added Zn atom in a-Ru50Ta50, relaxed from the largest voids, mean over sites; r2SCAN (remark: this method missed its lab check; a learned potential made the glass; some hops end in hardly any well; single hops understate the barrier to diffusion); single-hop diffusion barrier, easiest hop 1.25 eV
bare Cu(111) plus 9.1 Cl/nm², one impact of a neutral 25 eV Ar atom, incident along the normal, aimed at a point 0.1 Å from the highest Cu atom, on a line that passes 1.83 Å from Cl 1.6 Å above the top and 1.97 Å from Cl 1.6 Å above the top, slab at 0 K; r2SCAN molecular dynamics (remark: not checked against measurements; one trajectory, not a mean); kinetic energy retained by the reflected argon 0.86 eV; E_out/E_in for reflected Ar 3.5 %
rutile GeO2, Al–Ga defect pair (Al_Ge–Ga_Ge), charge -1, spin 1/2, about Cs symmetry, nucleus: O with 1 Ge at 1.95 Å, 1 Al at 1.98 Å and 1 Ga at 2.05 Å, with the most spin; HSE06; Fermi contact hyperfine coupling a_iso of ¹⁷O -54.1 MHz; ¹⁷O anisotropic HFCC A_aniso (A∥ = A_iso + 2A_aniso) -125 MHz; ¹⁷O NQCC -12.1 MHz; η_Q 0.30; net spin within the atom's Voronoi cell 0.826 electrons; s-orbital spin population in the atom's PAW sphere 0.013 electrons
amorphous indium gallium oxide with an atomic In:Ga ratio of 2:1, Ga atom (bonded to 4 O; 3.59 Å from the defect) at interstitial H (charge -1; as a hydroxyl; nearest metals Ga at 2.5 Å, In at 2.5 Å, In at 2.9 Å, In at 2.9 Å and Ga at 2.9 Å); r2SCAN (remark: not checked against measurements; a learned potential made the glass; metals trap two of the electrons, and in HSE06 such forms are almost never as stable as charge +1; includes a lasting rearrangement of the glass; without the cell's charged background, about 0.2 eV higher per unit of positive charge; with the core hole its sign may differ); initial-state contribution to the Ga 1s binding energy shift from the average over Ga atoms in the defect-free film 0.14 eV; defect-induced initial-state shift in the Ga 1s binding energy of the same atom 0.14 eV
amorphous InGaZnO4 with an amorphous SiO2 overlayer, In atom (bonded to 5 O at 2.09 to 2.17 Å and 1 F at 2.21 Å; bonded to the added F; 4.4 Å into the amorphous InGaZnO4 from the interface) at an O vacancy with added H and F (charge +2; 2.9 Å into the amorphous InGaZnO4 from the interface) in a stack; r2SCAN ΔSCF on HSE06 geometries (remark: atoms' shifts narrowly missed their lab check; one small model of the interface; includes a wider rearrangement of the stack); In 3d binding energy shift relative to the average inside the defect-free amorphous InGaZnO4 0.44 eV
amorphous In2O3, O atom (bonded to 3 In; 3.34 Å from the defect) at interstitial H (charge -1; as a hydroxyl; nearest metals In at 2.4 Å, In at 2.6 Å, In at 2.6 Å, In at 2.9 Å and In at 2.9 Å); r2SCAN (remark: not checked against measurements; a learned potential made the glass; it may ionize in a larger cell; metals trap two of the electrons, and in HSE06 such forms are almost never as stable as charge +1; includes a lasting rearrangement of the glass; without the cell's charged background, about 0.2 eV higher per unit of positive charge; with the core hole its sign may differ); initial-state contribution to the O 1s binding energy shift from the average over O atoms in the defect-free film -0.21 eV; defect-induced initial-state shift in the O 1s binding energy of the same atom -0.15 eV
monoclinic HfO2 [P21/c], Ba on Hf's site next to a vacancy of O, on the O site with 3 Hf neighbours at a mean 2.08 Å, net spin 0 μB at charge 0 and 1 μB at charge -1; HISS + one-dimensional multiphonon theory with HSE06 coupling (remark: such values missed their lab check badly, and real capture can be far faster); electron trapping cross-section at room temperature, direct multiphonon mechanism, trap charge 0 before capture 8.5e-15 cm²
Ge monomer on bare InAs(110); transition-state theory on PBEsol with r2SCAN+rVV10's prefactor (remark: the same calculation in r2SCAN+rVV10 missed its lab check on barriers); per-path rate constant for hopping in the direction with the second-lowest barrier at 25 °C 0.061 s⁻¹; per-path rate constant for hopping in the direction with the second-lowest barrier at 100 °C 41 s⁻¹; per-path rate constant for hopping in the direction with the second-lowest barrier at 250 °C 67000 s⁻¹; per-path rate constant for hopping in the direction with the second-lowest barrier at 400 °C 4.1e+06 s⁻¹
2H-AlN, substitutional Ir impurity at the Al site, charge +1, spin 1/2, about C1 symmetry, nucleus: N with 3 Al at 1.87 to 1.92 Å and 1 Ir at 1.97 Å, 1.97 Å from the atom with the most spin; r2SCAN on HSE06 geometries (remark: in a test radical the isotropic part was over 25% off the all-electron value); ¹⁴N isotropic hyperfine coupling constant 12.6 MHz; dipolar hyperfine coupling T of ¹⁴N (A∥ = A_iso + 2T) 6.86 MHz
diffusion of titanium along the Σ3 (111)[1-10] symmetrical tilt grain boundary in face-centered cubic iridium; RPBE (remark: the same calculation in r2SCAN missed its lab check); segregation energy referenced to the solute's lowest-energy site in bulk Ir (negative values favor segregation) -0.12 eV
a shorted capacitor of polar (Pca21) Hf0.5Zr0.5O2 (111) between Pt(111) electrodes, 6 cation planes thick, ordered alloy, fcc Pt strained to fit the film, abrupt single-domain model, polarization counted from cubic fluorite, with Si in place of all the outermost cations at its top interface, polarized toward the top interface; r2SCAN+rVV10 (remark: not checked against measurements; an electrode reconstructed); out-of-plane polarization ratio P_mid-film/P_bulk 86 %
added Zn atom in a-Y2O3, charge 0, mean over cells' lowest sites; PBEsol on r2SCAN geometries (remark: not checked against measurements; a learned potential made the glass; the glass settled further in some cells); E_sol vs. bulk Zn 0.41 eV; solution energy relative to an isolated Zn atom -1.17 eV
bare Mo(110), band of the antisymmetric deformation of CH3 bonded to Si (2 modes per cell) at the reacting site before the step Cl* + SiMe3* → SiMe3Cl (earlier: SiMe3Cl dissociates at its bond to Cl), 1.1 nm² cell; r2SCAN+rVV10 (remark: not checked against measurements); surface-normal component of the infrared intensity per cell 0.6 km/mol
clean (11-20)-oriented GaN surface, reaction C3H8(g) → CH(CH3)2* + H* (dissociative adsorption; CH(CH3)2 goes to the Ga atom and H to the N atom) at two bonded surface atoms (bare Ga and bare N), 1.14 nm² cell; r2SCAN+rVV10 (remark: this method missed its lab check on barriers; a lower path may exist); E(TS) − E(adsorbed reactants) 1.63 eV; relative energy of the TS (separated reactants = 0) 1.12 eV; barrier ΔE‡ to the back reaction 2.01 eV; overall activation energy (maximum energy increase from any state to any later state) 1.63 eV
a-HfAl2O5, one Ne atom, at one cell's lowest site, centred 2.37 Å from the nearest atom of the undisturbed glass, closest contact Ne to O 2.45 Å; r2SCAN on r2SCAN+rVV10 geometries (remark: not checked against measurements; a learned potential made the glass); energy of solution from the gas phase (negative if energetically favourable) 0.63 eV
clean Cu2O(111), Br atom (bonded to Cu of the surface) of reacted HBr (split into Br (on Cu) and H (on O)), coverage 0.81 per nm²; HSE06 ΔSCF on r2SCAN+rVV10 geometries (remark: not checked against measurements; another termination may be more stable; the surface is metastable, as it has a lower form; includes a rearrangement of the slab; other products may be lower); Br 3d5/2 XPS chemical shift referenced to the Br atom bonded to H in the free HBr molecule -3.89 eV
(0001) surface of β-Si3N4 terminated by F (6.0 nm⁻²) and NH (6.0 nm⁻²), etch step (*N)2(*NH)SiF + HF(g) + HF(g) → (*N)(*NH)SiF2 + *NH + HF(g) (HF breaking the Si-N back bond (to *N), with a second HF as the proton's relay), 1.50 nm² cell; r2SCAN+rVV10 (remark: this method missed its lab check on barriers; the saddle may be that of another motion); E(TS) − E(adsorbed reactants) 0.88 eV; relative TS energy (separated reactants = 0) 0.10 eV; overall reaction barrier, taken as the greatest climb from any state to a later one on the energy profile including desorption 0.88 eV
3C-SiC, B–C defect pair (B_Si–C_Si), 3C polytype, charge +1, Cs symmetry, atom: the defect's C, with 3 C as neighbours; r2SCAN (remark: the structure may be metastable in r2SCAN); largest principal self-force constant with all other atoms frozen 32.2 eV/Å²; on-site force constant along the intermediate principal axis (all other atoms fixed) 22.9 eV/Å²; smallest eigenvalue of the on-site force-constant matrix with all other atoms held fixed 9.02 eV/Å²
amorphous gallium zinc oxide with an atomic Ga:Zn ratio of 1:2, O atom (neighbours Ga at 1.89 Å (which has 3 O), Ga at 1.89 Å (5 O), Zn at 1.96 Å (4 O); 3.18 Å from the defect) at an O vacancy (charge 0; the missing O was bonded to 2 Ga and 1 Zn; nearest metals Zn at 1.5 Å, Ga at 1.9 Å, Ga at 2.4 Å, Ga at 2.9 Å and Zn at 3.2 Å); r2SCAN ΔSCF (remark: not checked against measurements; a learned potential made the glass; includes a lasting rearrangement of the glass); ΔE_B(O 1s) with respect to the pristine-film O average -0.66 eV
ordered Hf0.5Zr0.5O2 [Pc], C–N defect pair (C_O–N_O), polar orthorhombic phase, Hf and Zr in alternate (001) planes, charge 0, spin 1/2, on the O site with 2 Hf and 2 Zr at a mean 2.19 Å and the O site with 2 Hf and 2 Zr at a mean 2.19 Å, about C1 symmetry, nucleus: Hf with 6 O at 2.03 to 2.39 Å and 1 C at 2.60 Å, 2.6 Å from the atom with the most spin; PBEsol on HSE06 geometries; net spin within the atom's Voronoi cell 0.048 electrons
added Mg atom in a-La2Si2O7, charge +2, Fermi level at mid-gap, mean over cells' lowest sites; DD-PBE0 on r2SCAN geometries (remark: not checked against measurements; a learned potential made the glass; the glass settled further in some cells); solution energy relative to an isolated Mg atom -5.49 eV
GaP [F-43m], recoiling P atom, bonded to 4 Ga, 144-atom cell at 0 K, kicked about 3° off [110], 33° from pointing at a bonded neighbour, on a line that passes 0.2 Å from the P atom 3.9 Å ahead; r2SCAN molecular dynamics; peak kinetic energy of any non-PKA atom (6.91 eV recoil) 1.6 eV; peak kinetic energy of any non-PKA atom (8.29 eV recoil) 1.9 eV; peak kinetic energy of any non-PKA atom (9.95 eV recoil) 2.2 eV; peak kinetic energy of any non-PKA atom (11.9 eV recoil) 2.6 eV; peak kinetic energy of any non-PKA atom (14.3 eV recoil) 3.0 eV; peak kinetic energy of any non-PKA atom (15.7 eV recoil) 3.2 eV
elementary step CoH(PF3)4* → Co(PF3)4* + H* on CoSi(100) (Co/Si termination, N(CH3)2 precoverage 2.6 nm⁻²), 1.56 nm² cell; rev-vdW-DF2; Co-H separation at the saddle point for the dissociating bond 1.82 angstrom; magnitude of the imaginary vibrational wavenumber at the saddle point, slab kept rigid 541 1/cm; net charge on the adsorbate at the saddle point (Bader partitioning) -0.52 e; E_ZPE(TS) − E_ZPE(IS) -0.15 eV
an SnS-type monolayer of SnSiS2 (Si and S above, Sn and S below), in a form with the polar displacement turned along the zigzag axis, on the polar form's lattice; PBEsol (remark: not checked against measurements; the gap closes away from the polar form, so it's sensitive to the k-mesh); E_tot w.r.t. the polar form 415.95 meV per 4-atom cell
Sr-doped, O-deficient Pca2_1 Hf0.5Zr0.5O2 with Sr on 3.12% of cation sites and O vacancies on 1.56% (charge-compensating) plus 3.12% (uncompensated) of the O sites, stress-free, one quasi-random Zr16Hf15SrO61 cell, single domain, axis 1 the long one and 3 along the polarization as counted from fluorite; r2SCAN+rVV10 (remark: not checked against measurements); C44 85 GPa; C55 82 GPa; C66 118 GPa
a 4-atom Sn cluster on Ru(0001), with a full layer of H in fcc hollows, lowest heaped or upright form; r2SCAN+rVV10 (remark: the heaped form may be barely stable, or a saddle); shortest intracluster Sn–Sn distance 2.92 angstrom; minimum distance to surface H atoms 2.20 angstrom; total Bader charge of the cluster 1.39 e; μ_spin(cluster), Hirshfeld 0.0 μ_B; adhesion energy of the cluster to the support, without cluster relaxation energy (positive = attractive) 4.86 eV
clean Rh(111) surface, Si atom (bonded to 3 Rh of the surface) of intact adsorbed SiH2, coverage 1.01 per nm²; r2SCAN ΔSCF on r2SCAN+rVV10 geometries (remark: not checked against measurements; partly dissociated, with a bond stretched by over 18%; at best metastable, as a reacted form is lower); XPS chemical shift of Si 2p3/2 vs. Si bonded to 2 H in SiH2(g) (adsorbate-free surface work function added) -4.14 eV; Si 2p3/2 binding-energy shift excluding final-state relaxation, with the pre-adsorption surface work function added (reference: Si bonded to 2 H in gas-phase SiH2) 0.49 eV; final-state (FS) term of the Si 2p3/2 CLS (ref. Si bound to 2 H in SiH2 gas, adsorbate-free surface WF added) -4.63 eV
elementary step SiH3CH3* → H* + SiH2CH3* on an Si-terminated MnP-type RhSi(011) slab (lattice setting b < a < c) carrying 12.6 preadsorbed Si per nm², 1.58 nm² cell; r2SCAN+rVV10//rev-vdW-DF2 (remark: not checked against measurements; the search may have missed a lower arrangement of the layer); reaction energy relative to isolated adsorbed species, without coadsorbate interactions -0.97 eV
pre-reaction complex of the gas-phase abstraction Sc(N(CH3)2)3 + CH3 → Sc(CH3NCH2)(N(CH3)2)2 + CH4, doublet; r2SCAN-D4//ωB97X-D3(BJ) (remark: not checked against measurements); enthalpy change from the free reactants at 298 K -84.0 kJ/mol
amorphous indium gallium zinc oxide with an atomic ratio of In:Ga:Zn = 1:3:6, O atom (bonded to 2 Ga and 2 Zn; 3.17 Å from the defect) at an O vacancy holding one H (charge +1; as H on metal; the missing O was bonded to 2 Ga and 1 Zn; nearest metals Ga at 1.8 Å, Ga at 1.8 Å, Zn at 2.6 Å, Zn at 3.2 Å and Ga at 3.4 Å); r2SCAN (remark: not checked against measurements; a learned potential made the glass; without the cell's charged background, about 0.2 eV higher per unit of positive charge; with the core hole its sign may differ); initial-state contribution to the O 1s binding energy shift from the average over O atoms in the defect-free film 1.44 eV; defect-induced initial-state shift in the O 1s binding energy of the same atom 0.29 eV
aqueous conversion of [Fe(C2O4)2(H2O)2]²⁻ (octahedral, quintet, ligand bound by 4 carboxyl O) to [Fe(C2O4)2(H2O)]²⁻ (trigonal bipyramidal, quintet, ligand bound by 4 carboxyl O), balanced by liquid water; ligand, in any protonation state: oxalate; LC-ωPBE-D3(BJ)/SMD//B3LYP-D4 with no outer waters (remark: not checked against measurements); standard-state Gibbs free energy change (25 °C) 1.6 kJ/mol
TiN(111) with NH adsorbed at 100% of the lattice positions that the next N atoms would occupy, surface N atom (bonded to H and 3 Ti, and to Si of the adsorbate; donating an H bond to I; 0.2 Å above the adsorbate-free surface's top heavy atom; one of 2 alike) beside reacted SiH2I2 (split into SiH2 (on N) and 2 × I (with no bond to the surface)), coverage 1.08 per nm²; r2SCAN ΔSCF on r2SCAN+rVV10 geometries (remark: its lab check passed, but had no case like this; an idealized termination; other products may be lower); binding energy of the N 1s photoemission line (zero at the Fermi level, calibrated using one measured line) 397.36 eV; N 1s binding energy shift relative to the substrate peak 0.14 eV; initial-state contribution to the substrate-referenced nitrogen 1s binding-energy shift -0.59 eV; core-hole screening contribution to the N 1s BE shift relative to the substrate signal 0.73 eV